Calculated properties

Compound, Case, Method, Remark, Isotropic ¹¹B hyperfine coupling constant [MHz], Dipolar hyperfine coupling T of ¹¹B (A∥ = a_iso + 2T) [MHz]
h-boron nitride, "O(N)-O(N) complex, at the measured lattice, charge -1, spin 1/2, about C1 symmetry, nucleus: B with 2 N at 1.45 to 1.48 Å and 1 B at 1.63 Å, 1.63 Å from the atom with the most spin", r2SCAN on HSE06 geometries, in a test radical the isotropic part was over 25% off the all-electron value, 16.0, 17.5